| crystal | space group | case | functional | remark | substitution energy [eV] |
|---|---|---|---|---|---|
| CuPt-ordered Ga2AsSb | - | Ge at the As position (Ge_As), 1 in 7 | r²SCAN | - | 1.0 |
| NiCuSi | F-43m | Zn at the Cu position (Zn_Cu), 1 in 8 | PET-OMat-S (machine-learned potential) | - | -0.3 |
| InPbTe2 | R-3m | Zn substituting for In, 1 in 7 | PBE | - | 0.3 |
| pyrite-type OsSe2 | - | S at the Se position (S_Se), 1 in 16 | PBE | - | -0.2 |
| theta-Al2O3 | - | N at the O position (N_O) (site 2 of 3), 1 in 18 | PBE+D3 | doubtful: it includes the strain energy of another functional's geometry | 4.9 |
| SrMg2Sb2 | P-3m1 | Cd at the Mg position (Cd_Mg), 1 in 12 | PBE+D3(BJ) | doubtful: it includes the strain energy of another functional's geometry | 0.6 |
| W3MoSe7Te | Cm | Ta at the W position (Ta_W) (site 1 of 3), 1 in 6 | rev-vdW-DF2 | doubtful: it includes the strain energy of another functional's geometry | -0.6 |
| W3MoSSe7 | P3m1 | Re substituting for W (site 3 of 3), 1 in 9 | PBE | doubtful: it includes the strain energy of another functional's geometry | 1.5 |
| TaNbS3Se | P3m1 | Al at the Nb position (Al_Nb), 1 in 4 | PBE+D3(BJ) | - | 2.4 |
| TaWS4 | P-3m1 | N at the S position (N_S) (site 4 of 4), 1 in 24 | rev-vdW-DF2 | - | 1.3 |
| BaAgBi | P6_3/mmc | Sr at the Ba position (Sr_Ba), 1 in 8 | r²SCAN+D4 | - | 0.3 |
| Ba3SrS4 | Pm-3m | Mg at the Sr position (Mg_Sr), 1 in 4 | PET-MAD-S 1.6 (machine-learned potential) | - | 2.7 |
| A15 V3Ge | - | Al at the Ge position (Al_Ge), 1 in 8 | PBEsol | - | 1.1 |
| AlIn | P4/mmm | Zn at the In position (Zn_In), 1 in 16 | PBE | - | 0.2 |
| CdPtF6 | R-3 | In at the Cd position (In_Cd), 1 in 4 | PBE | - | -0.4 |
| Mo4S3Te5 | Pm | Br substituting for S (site 1 of 3), 1 in 6 | LDA | doubtful: it includes the strain energy of another functional's geometry | 1.3 |
| CdZn5O6 | P3m1 | S at the O position (S_O) (site 4 of 6), 1 in 24 | SevenNet-0 (machine-learned potential) | - | 2.0 |
| TiTaSi4 | F222 | Mo at the Ti position (Mo_Ti), 1 in 6 | r²SCAN | - | 0.8 |
| W3MoTe8 | Pm | As at the Te position (As_Te) (site 8 of 8), 1 in 16 | PBE+D3(BJ) | - | 0.4 |
| SnSi5Ge6 | C2 | Ga at the Sn position (Ga_Sn), 1 in 4 | PBE | doubtful: it includes the strain energy of another functional's geometry | -0.2 |
| Lu2Zn17 | R-3m | Al at the Zn position (Al_Zn) (10-fold site), 1 in 34 | PET-OMAD-S (machine-learned potential) | - | 0.1 |
| Pb2ZrTiO6 | P4mm | Bi at the Pb position (Bi_Pb), 1 in 6 | r²SCAN | doubtful: it includes the strain energy of another functional's geometry | 2.1 |
| MgBrI | - | S at the I position (S_I) in a sheet, 1 in 12 | PBEsol | - | 1.7 |
| MgCuAs | P4/nmm | Be at the Cu position (Be_Cu), 1 in 8 | LDA | doubtful: it includes the strain energy of another functional's geometry | 0.8 |
| B3 BeTe | - | Bi at the Te position (Bi_Te), 1 in 16 | r²SCAN | doubtful | 2.5 |
| Si4Ge3C | P-43m | Pb substituting for Ge, 1 in 12 | PBE+D3(BJ) | doubtful: it includes the strain energy of another functional's geometry | 1.6 |
| Li4Ag2PbBi | R3m | Al at the Li position (Al_Li) (next to 4 Ag and 4 Li), 1 in 16 | PBEsol | doubtful | 1.1 |
| Ga2AlAs3 | Imm2 | Hg at the Ga position (Hg_Ga), 1 in 10 | PBEsol | - | 1.5 |
| BaIr2P2 | I4/mmm | Rb at the Ba position (Rb_Ba), 1 in 5 | optB88-vdW | doubtful: it includes the strain energy of another functional's geometry | 1.0 |
| LiHS | Ama2 | Zn substituting for Li, 1 in 16 | PBEsol | - | 3.1 |
| HfSnO4 | Cmmm | F at the O position (F_O) (next to 1 Hf and 2 Sn), 1 in 16 | PBEsol | - | 0.6 |
| CuBiSCl2 | Cmcm | As substituting for S, 1 in 6 | PBE+D3(BJ) | - | 1.6 |